DFT results

Formula	Space group	System	Functional	Remark	Result
Co35Ti65 with an amorphous structure	-	melt-quenched, spin-polarised run started ferromagnetic	r²SCAN on PBEsol geometries	some moments ended antiparallel, which may not be the lowest order; this functional tends to overestimate metals' moments; a learned potential made the glass	average absolute local moment 0.10 μ_B; maximum on-site moment magnitude 1.06 μ_B
amorphous CoSi	-	melt-quenched, begun with parallel moments	r²SCAN on PBEsol geometries	this functional tends to overestimate metals' moments; a learned potential made the glass	average absolute local moment 0.16 μ_B; maximum on-site moment magnitude 1.01 μ_B
cubic V3Si (vanadium silicide)	Pm-3n, #223	randomly distributed V vacancies, defect site fraction 6.2/100 overall, 8% on V sites, spin-polarized with FM initial guess	LDA on PBEsol geometries	-	average local moment magnitude 0.00 μ_B; highest absolute value of the atom-resolved magnetic moments mi 0.00 μ_B
Co65Ta35 with an amorphous structure	-	melt-quenched, spin-polarised run started ferromagnetic	GGA-PBEsol	from only two cells; a learned potential made the glass	average absolute local moment 0.10 μ_B; maximum on-site moment magnitude 0.95 μ_B
hexagonal Ru	P63/mmc, #194	randomly distributed substitutional Mn on Ru sites, 12.0 defects per 100 lattice sites, initialized ferromagnetically	r²SCAN on PBEsol geometries	some moments ended antiparallel, which may not be the lowest order; this functional tends to overestimate metals' moments	average local moment magnitude 0.49 μ_B; highest absolute value of the atom-resolved magnetic moments mi 2.94 μ_B
Ni3Si with an amorphous structure	-	melt-quenched, spin-polarised run started ferromagnetic	GGA-PBEsol	one sample is partly crystalline; a learned potential made the glass	average absolute local moment 0.00 μ_B; maximum on-site moment magnitude 0.00 μ_B